1. O vacancy with added NH near the interface of SiO2 on the polar faces of 4H-SiC (model 3), 0.8 Å into a-SiO2 from interface 1, SiO2/4H-SiC(0001) (Si face): HISS (remark: one site in one model; not checked against measurements) passivation reaction energy (negative if exothermic) exchanging atoms with N2 molecules and H2 molecules (Fermi level at mid-gap of 4H-SiC) -2.01 eV, passivation reaction energy (negative if exothermic) from NH3, releasing H2 (Fermi level at mid-gap of 4H-SiC) -0.79 eV
2. O vacancy plus added NH near the interface between amorphous HfO2 and the amorphous In2O3 beneath it, d_int = 5.4 Å (in a-HfO2, from interface #1): r2SCAN (remark: one site in one model; a nearby site is lower; a lower state of another sort isn't counted; a lower structure may be missing; the passivant doesn't stay bonded at the defect; includes a wider rearrangement of the stack; an unsure charge correction; its depth differs with its charge; not checked against measurements) passivation reaction energy (negative if exothermic) exchanging atoms with N2 molecules and H2 molecules (Fermi level at mid-gap of amorphous In2O3) 0.41 eV
3. SiO2 on Si0.75Ge0.25(110) strained to Si, Si dangling bond (backed by three Si, a centre of the Pb family) with added NH2 near the interface, 0.8 Å into the Si0.75Ge0.25 from interface 2: r2SCAN (remark: one site in one model; the site was built around H, so may be tight; a lower structure may be missing; its depth differs with its charge; not checked against measurements) passivation reaction energy (negative if exothermic) exchanging atoms with N2 molecules and H2 molecules (Fermi level at mid-gap of Si0.75Ge0.25) -1.80 eV, passivation reaction energy (negative if exothermic) from NH3, releasing 1/2 H2 (Fermi level at mid-gap of Si0.75Ge0.25) -0.81 eV
4. a Ga dangling bond (backed by two As and one O) with added NH2 near the interface of Al2O3 on cation-terminated In0.5Ga0.5As(001), 0.3 Å into the In0.5Ga0.5As from interface 2, the lower cation-terminated (001) face of In0.5Ga0.5As against Al2O3: r2SCAN (remark: one site in one model; the site was built around H, so may be tight; a lower structure may be missing; the passivant also bonds to other atoms; not checked against measurements) passivation reaction energy (negative if exothermic) exchanging atoms with N2 molecules and H2 molecules (Fermi level at mid-gap of In0.5Ga0.5As) -1.17 eV, passivation reaction energy (negative if exothermic) from NH3, releasing 1/2 H2 (Fermi level at mid-gap of In0.5Ga0.5As) -0.18 eV